Simulation summary

- gaseous SiF2Cl⁻, singlet, anion of: chlorodifluorosilyl radical: ωB97X-D3(BJ) energy of zero-point vibrations 0.162 eV
- a-InGaO (In:Ga = 1:1), In atom (neighbours O at 2.04, 2.16, 2.16 and 2.17 Å; nearest metal Ga at 3.41 Å; 2.03 Å from the defect) at an O vacancy (charge +1; the missing O was bonded to 3 In; nearest metals In at 2.0 Å, In at 2.0 Å, In at 2.4 Å, Ga at 3.2 Å and In at 3.5 Å): r2SCAN (remark: not checked against measurements; a learned potential made the glass; this method's Ga and In couplings were 30 to 70% too small in two measured radicals; the isotropic part lacks core polarization; this form is never the stable one in HSE06) Fermi contact term for ¹¹⁵In 1421 MHz, smallest-magnitude eigenvalue of the In-115 hyperfine matrix 1387 MHz, principal hyperfine parameter Aii of ¹¹⁵In (second largest in magnitude) 1393 MHz, principal value of A(¹¹⁵In) with the largest magnitude 1483 MHz
- amorphous InGaZnO4 surface with an OH density of 6.9 nm⁻², reaction O-H* + Ru(EtCp)2 → O-Ru(EtCp)* + EtCpH (Ru(EtCp)2 = bis(ethylcyclopentadienyl)ruthenium), 1.16 nm² cell, gas at 10 Pa: transition-state theory on rev-vdW-DF2//r2SCAN+rVV10 (remark: this method missed its lab check on sticking probabilities; one patch of a glass that a learned potential made; the slab has a lower form) log10 of the backward rate constant (s⁻¹) at 250 °C 7.9, log10 of the reaction probability per surface collision at 250 °C -16.4
- HF adsorption on clean Ia-3 In2O3(111), coverage 0.56 per nm², intact: HSE06-D3//r2SCAN+rVV10 (remark: not checked against measurements; at best metastable, as a reacted form is lower in r2SCAN+rVV10) adsorption energy, defined as E(adsorbate/surface) − E(surface) − E(free adsorbate) -0.23 eV
- monoclinic HfO2 (P21/c, #14), H_i-O_i complex, charge 0, spin 1/2, about C1 symmetry, nucleus: O with 1 H at 0.97 Å and 3 Hf at 2.26 to 2.38 Å, part of the defect, 2.02 Å from the atom with the most spin: r2SCAN on HSE06 geometries (remark: this charge is never the stable one) ¹⁷O nuclear quadrupole coupling e²Qq/h 4.56 MHz, spin density integrated over the atom's Voronoi cell 0.249 electrons
- Li–Ar pair (neutral atoms, isolated), lowest electronic state found, relative to the separate atoms: scalar-relativistic Hartree-Fock (remark: not checked against measurements) interaction energy at a separation of 0.05 Å 11052.6 eV, interaction energy at a separation of 0.07 Å 7059.8 eV, interaction energy at a separation of 0.1 Å 4210.9 eV, interaction energy at a separation of 0.125 Å 2975.6 eV, interaction energy at a separation of 0.15 Å 2214.2 eV, interaction energy at a separation of 0.2 Å 1364.0 eV
- pyridine adsorbed on Si(111), with one CH3 on each top Si atom, coverage 0.87 per nm², intact: r2SCAN+rVV10 adsorbate net charge from Bader analysis 0.01 e, adsorbate-induced shift of the vacuum level -0.12 eV
- Cu (Fm-3m, #225), solute element Ru at the (100)-oriented free surface, unreconstructed, with the step along [011], on the vicinal (9 -1 1) surface with terraces 11.4 Å wide, one Ru per 7.6 Å of step, with Ru in place of a top-layer Cu atom at the step's foot: RPBE on rescaled PBEsol geometries (remark: relaxed with another moment than this method's) magnetic moment on the Ru atom 0.0 Bohr magnetons
- formation of the I⁺ fragment ion from gaseous CFBr2I⁺ by neutral loss of CFBr2: ωB97M-V//ωB97X-D3(BJ) (remark: not checked against measurements) energy of dissociation at 0 K 2.47 eV
- H-covered GaN(0001) surface, reaction SiH4(g) + H* → SiH3* + H2(g) (exchange with a surface group; the molecule's Si atom gives one of its own H atoms to the leaving group, and takes the surface's) at a surface Ga atom, H on three top atoms in four, 1.05 nm² cell: ωB97M-V//r2SCAN+rVV10 (remark: not checked against measurements) E_ads of the unreacted molecule (negative = bound) -0.63 eV, E(separated products) − E(separated reactants) -0.15 eV, energy change from separated reactants to products still adsorbed on the surface -0.41 eV, desorption energy of the gaseous product 0.26 eV
- gas-phase silylation RhCp(CO)2 + SiH4 → Rh(SiH3)(CO)2 + CpH: transition-state theory with Eckart tunneling on r2SCAN-D4//ωB97X-D3(BJ) (remark: not checked against measurements; a lower saddle may exist) log10 k_HPL at 100 °C (k in cm³/molecule/s) -30.7, log10 k_HPL at 200 °C (k in cm³/molecule/s) -27.0, log10 k_HPL at 300 °C (k in cm³/molecule/s) -24.6, log10 k_HPL at 400 °C (k in cm³/molecule/s) -22.8
- bare Pt(111), MoCl5 adsorbed on a full inhibitor layer of bis(dimethylamino)dimethylsilane (bound by SiMe2(NMe2)2 → SiC6H17N2* + ½ H2; 1.2 per nm²), 1.67 nm² cell: transition-state theory on optB88-vdW//r2SCAN+rVV10 (remark: not checked against measurements; its electronic state is in doubt; with estimated vibrations) Arrhenius parameter Ea of molecular desorption at 400 °C 2.98 eV, log10(k_des/s⁻¹) for molecular desorption at 250 °C -10.6, log10(k_des/s⁻¹) for molecular desorption at 400 °C -4.2, log10(k_des/s⁻¹) for molecular desorption at 550 °C -0.1
- clean TiN (100) facet, acetic acid adsorbed, 1.16 nm² cell, gas at 10 Pa: transition-state theory on r2SCAN+rVV10 (remark: not checked against measurements; its electronic state is in doubt) log10(equilibrium coverage) of the molecularly adsorbed species at 250 °C, as a fraction of sites and with reactions neglected -1.5
- aqueous conversion of [Ni(C2H3O2)2(H2O)3] (distorted octahedral, triplet, ligand bound by 3 carboxyl O) to [Ni(C2H3O2)2(H2O)2] (octahedral, triplet, ligand bound by 4 carboxyl O), balanced by liquid water; ligand, in any protonation state: acetate: ωB97M-V/SMD//B3LYP-D4 with no outer waters (remark: not checked against measurements) standard ΔG at 25 °C 1.2 kJ/mol
- gaseous Hf(NiPr2)(OMe)3: PBE0-D3(BJ) R(Hf-N), central atom-ligand 2.052 Å, shortest Hf–O bond distance between the central atom and a ligand 1.912 Å, longest Hf–O distance from central atom to ligand 1.923 Å, intrinsic atomic orbital (IAO) charge of the central Hf atom 1.51 e, QTAIM charge on the central Hf 2.63 e
- C/AlN(10-10) (single adatom, bare surface): transition-state theory on r2SCAN+rVV10 (remark: this method missed its lab check on barriers) hopping rate per path in the second easiest direction at 25 °C 6e-33 s⁻¹, hopping rate per path in the second easiest direction at 100 °C 7.5e-24 s⁻¹, hopping rate per path in the second easiest direction at 250 °C 1.8e-13 s⁻¹, hopping rate per path in the second easiest direction at 400 °C 1.1e-07 s⁻¹
- formation of the Cl⁺ fragment ion from gaseous ZnCl2(CO)⁺ by neutral loss of ZnCl(CO): ωB97M-V//ωB97X-D3(BJ) (remark: not checked against measurements; a ligand is only loosely held, with no true bond) energy of dissociation at 0 K 6.82 eV
- gaseous Ga2(C6H12NO)2(Me)4 (C6H12NO has SMILES CC([O-])=NC(C)(C)C), from the crystal with space group P-1, hypothetical packing copied from the Al analogue: rev-vdW-DF2 (remark: a free molecule has an imaginary mode) electric dipole moment 0.45 D, mean Ga-N bond length 2.160 Å, mean Ga-O bond length 2.230 Å, mean Ga-C bond length 1.966 Å
- isolated Zn atom dissolved in compacted a-SiO2, Fermi level at mid-gap: DD-PBE0 on r2SCAN geometries (remark: not checked against measurements; the glass is a bond-switching model; no lower charge was tried) lowest-energy charge state 2 e
- beta-SiC, Cr_Si, charge +2, no free-carrier scattering, 1e20 defects/cm³: r2SCAN + T-matrix and Boltzmann transport (remark: this method missed its lab check on dopants that give free carriers; the defect's scattering is probably a little low) average defect scattering rate of 2 THz phonons from the force-constant difference alone 0.12 ns⁻¹, average defect scattering rate of 3 THz phonons from the force-constant difference alone 0.62 ns⁻¹, average defect scattering rate of 4 THz phonons from the force-constant difference alone 1.9 ns⁻¹, average defect scattering rate of 6 THz phonons from the force-constant difference alone 8.5 ns⁻¹, average defect scattering rate of 8 THz phonons from the force-constant difference alone 24 ns⁻¹, average defect scattering rate of 12 THz phonons from the force-constant difference alone 63 ns⁻¹
- Ni, Mg_Ni: RPBE solute local moment -0.1 Bohr magnetons, defect-induced change in total magnetic moment -1.9 Bohr magnetons
- extra hydrogen atom in an interstitial position near the SiO2/SiC(1-100) boundary (4H polytype), 1.8 Å into the amorphous SiO2 from interface 1, bonded to 1 O at charge +1, bonded to 1 O at charge -1: HISS (remark: one site in one model; shallow levels aren't counted; the H stays a proton, with its electrons on the stack's own atoms) favored charge state with the Fermi energy at the 4H-SiC VBM 1 e, most stable charge state when EF lies at the CBM of 4H-SiC -1 e
- Sc on the Hf sublattice at the 180° domain boundary on (010) in polar orthorhombic HfO2 (Pca2_1, No. 29), with the tetragonal pattern kept and the polar layers in register, charge -1, defect at (0, 0, 0) of the non-polar parent's cell, one defect per 53 Å² of wall: LDA on r2SCAN+rVV10 geometries (remark: not checked against measurements; uncorrected for its images' field, which can attract the wall) defect–domain-wall binding energy (positive = attractive) 0.002 eV, absolute energy difference between the two domains 0.001 eV
- W-terminated WC-type WC(0001) / fcc Cu(111) junction, listed from the bottom up, matched at 3:4 surface cells, strained by up to 0.1%, each crystal's close-packed rows turned from the last one's by 30°: r2SCAN (remark: an idealized interface) interlayer spacing (between the lower WC and the upper Cu) 2.27 Å, minimum C–Cu separation between the underlying WC and the overlying Cu 3.69 Å, minimum W–Cu separation between the underlying WC and the overlying Cu 2.52 Å
- a free-standing (110) film of 6 cation layers cut from tetragonal (P42/nmc) Hf0.5Zr0.5O2, indexed on a 3.6 × 3.6 × 5.2 Å cell, Hf and Zr in alternate planes, with 2 H2O taken up on each face per 26 Å² cell: HSE06 on r2SCAN+rVV10 geometries (remark: not checked against measurements; it may have no barrier to the lower form; only metastable) energy with respect to the bulk monoclinic (P21/c) phase and isolated H2O at 0 K 89.4 meV per cation
- [010]-tilt symmetric (105) grain boundary in WSi2 (C11b structure): LAK + Landauer transport (remark: the same calculation in r2SCAN missed its lab check on pure metals' clean boundaries; sensitive to the cell, as the crystal has few channels) area-normalized resistance 8.31 fΩ m², average reflection probability R 54.6 %, Landauer–Büttiker conductance per unit area 0.06570 ×10¹⁵ S/m²
- the aqueous cleavage of the Si-Si bond of Si(SiH3)F2-SiH3 (a cluster model of silicon) by OH⁻, 3 further explicit waters, etchant at 1 mol/L, associative path: LC-ωPBE-D3(BJ)/SMD//B3LYP-D4 (remark: this method missed its lab check) free energy of the product complex with respect to the isolated reactants at 25 °C -157.8 kJ/mol
- gas-phase dissociative electron attachment e⁻ + ZrCl4(NMe3) → ZrCl3(NMe3)⁻ + Cl: PBE0-D3(BJ)//ωB97X-D3(BJ) (remark: not checked against measurements; a ground state's spin is unsure) Eth (thermochemical, 0 K) 4.01 eV
- F_O in a stack of (010)-oriented m-HfO2 between (001)-oriented TiN electrodes with an O excess of 7.5 nm⁻², 10.0 Å from the electrode's outer plane at interface 1, in the monoclinic HfO2, at a site bonded to 3 Hf, 9.4×10¹³ per cm²: LAK (remark: one site in one model; not checked against measurements) E_f at the electrode's EF (F2 and O2 molecule references) -0.21 eV
- Rh (Fm-3m), Cu on Rh's site: r2SCAN (remark: the same calculation in PBEsol missed its lab check) V_rel -1.5 Å^3, strain derivative of the formation energy under tensile biaxial strain in the (111) plane 39 meV/%, ∂E_form/∂ε for [100] uniaxial loading with free lateral relaxation, tensile strain positive 10 meV/%
- gaseous NbF4, name: niobium tetrafluoride: B2GP-PLYP-D3(BJ)//ωB97X-D3(BJ) (remark: not checked against measurements) vertical ionization energy 8.92 eV, adiabatic ionization energy 8.16 eV, vertical electron affinity (VEA) 0.42 eV, adiabatic electron affinity EA_ad 1.59 eV, VDE of the anion 2.44 eV
- (Sc, Ta)-codoped t-HfO2 (P42/nmc) with dopants on 12.5% and 12.5% of cation sites, respectively, stress-free, one quasi-random Hf24Sc4Ta4O64 cell: r2SCAN+rVV10 (remark: the tetragonal cell is distorted, and is tetragonal only on average) cell volume normalized per cation site 32.98 Å^3